DFT results

r2SCAN+rVV10 predicts that the etch step (*O)2SnF2 + HF(g) + H2O(g) → (*O)SnF3···*OH + H2O(g) (HF adding across the Sn-O back bond, with H2O as the proton's relay; once the site has reacted with 1 HF; Sn in place of the reacting Si atom; the site also has a dative bond to *OH) on (101)-oriented α-cristobalite SiO2 with 4.9 single surface silanol groups per square nanometer (1.63 nm² cell) (remark: the saddle covers only a later part of the step) has a Sn-F distance at the transition state (a bond that the reaction forms) of 1.97 Å, a O-H distance at the transition state (a bond that the reaction forms, shorter of two) of 0.99 Å, a O-H distance at the transition state (a bond that the reaction forms, longer of two) of 1.21 Å, a fluorine–hydrogen separation in the transition state for the bond that breaks of 1.58 Å, an oxygen–hydrogen separation in the transition state for the bond that breaks of 1.22 Å and a ν_imag(TS) (lower bound) of 227 cm⁻¹.